At the HSE06 level, SnCdO2 (space group Imma) shows a computed minimum direct energy gap of 1.542 eV.
At the SCAN level, BiNaLi2 (space group Fm-3m) shows an E_form of -0.57 eV/atom.
According to PBE, HfZrO4 (space group I41/a) has a relative energy E_rel (reference: P21 structure) of 45.91 meV atom⁻¹.
At the r²SCAN level, ordered W0.875Mo0.125 (space group P-4m2) shows a density of states within about 0.2 eV of the Fermi energy of 0.297 states/eV per atom.
According to PBE, zinc(II) sulfide (space group P6_3mc) (in the ZnSe lattice) has a mean nearest-neighbour distance of 2.480 Å and an average distance from the S site to its 4 nearest neighbors of 2.485 Å.
At the PBE+D3(BJ) level, PtSnS3Se (space group P3m1) ((0001) in-plane biaxial strain of -2.4%) (remark: without LO-TO splitting) shows a highest-frequency Γ mode without LO–TO splitting of 345 cm⁻¹.
At the PBEsol level, TaLi2SbO6 (space group R3) (under biaxial strain of +2.4% in the (11-20) plane, other dimensions fixed) shows a mean nearest-neighbour distance of 1.988 Å, a shortest O nearest-neighbour distance of 1.963 Å and a maximum first-shell O–neighbour separation r_max of 2.099 Å.
At the r2SCAN+rVV10 level, GeHfN2 (space group R-3m) shows a computed VBM–CBM gap of 0.32 eV.
According to PBE+D3(BJ), ordered WSnS3.5Se0.5 (space group Cm) has a cell volume per atom of 20.7 Å^3/atom.
At the HSE06 level, PtSi3P2 (space group P1) shows a computed VBM–CBM gap of 1.02 eV.
According to PBE+D3(BJ), AlPd4TiI2 (space group Imm2) (under biaxial strain of +2.4% in the (001) plane, other dimensions fixed) has a mean nearest-neighbour distance of 2.647 Å, a shortest Pd nearest-neighbour distance of 2.524 Å and a maximum first-shell Pd–neighbour separation r_max of 2.881 Å.
According to PET-MAD-S 1.6 (machine-learned potential), Sn3MoS8 (space group R-3m) has a cell volume per atom of 23.6 Å^3/atom.